* P at the (114)[1-10] Σ9 STGB of bcc Mo, substituting for Mo, 4.75 solute atoms per nm²: r2SCAN + Landauer transport (remark: this method missed its lab check on pure metals' clean boundaries; may not be converged) specific resistance added to the clean boundary's 0.352 fΩ m², specific resistance 1.24 fΩ m², mean electron reflection probability 60.4 %, Landauer conductance per area 0.4863 ×10¹⁵ S/m²
* Mn solute at the Σ13(320)[001] symmetric tilt grain boundary of fcc Cu, substituting for Cu, 1.45 solute atoms per nm²: r2SCAN + Landauer transport (remark: this method missed its lab check on pure metals' clean boundaries; what a magnetic solute adds depends strongly on the functional; may not be converged) specific resistance added to the clean boundary's 0.038 fΩ m², specific resistance 0.156 fΩ m², mean electron reflection probability 15.3 %, Landauer conductance per area 0.9866 ×10¹⁵ S/m²
* Al-substituted (Ni site) asymmetric 52.2° Σ75 (3 -4 0)/(2 -11 10) boundary in NiAl (CsCl type), lowest arrangement found, 6.5 antisite atoms per nm²: PBEsol + Landauer transport (remark: the same calculation in r2SCAN missed its lab check on pure metals' clean boundaries; includes any change in the boundary's own structure; may depend on the cell's size; may not be converged) specific resistance added to the clean boundary's 0.246 fΩ m²
* N-doped (11-22)[1-100] symmetric tilt grain boundary in hcp Ru, interstitial, 4.23 solute atoms per nm²: LAK + Landauer transport (remark: the same calculation in r2SCAN missed its lab check on pure metals' clean boundaries; may not be converged) specific resistance added to the clean boundary's 0.148 fΩ m², specific resistance 0.542 fΩ m², mean electron reflection probability 47.7 %, Landauer conductance per area 0.8802 ×10¹⁵ S/m²
* H solute at the fcc Rh Σ7 (321)[-111] STGB, interstitial, 3.7 solute atoms per nm²: PBEsol + Landauer transport (remark: the same calculation in r2SCAN missed its lab check on pure metals' clean boundaries; may not be converged) specific resistance added to the clean boundary's -0.014 fΩ m², specific resistance 0.492 fΩ m², mean electron reflection probability 53.0 %, Landauer conductance per area 1.077 ×10¹⁵ S/m²
* Cu segregated at the fcc Ir Σ5 (210)[001] symmetric tilt GB, substituting for Ir, 1.21 solute atoms per nm²: PBEsol + Landauer transport (remark: the same calculation in r2SCAN missed its lab check on pure metals' clean boundaries; may not be converged) specific resistance added to the clean boundary's 0.112 fΩ m², specific resistance 0.560 fΩ m², mean electron reflection probability 53.6 %, Landauer conductance per area 0.9574 ×10¹⁵ S/m²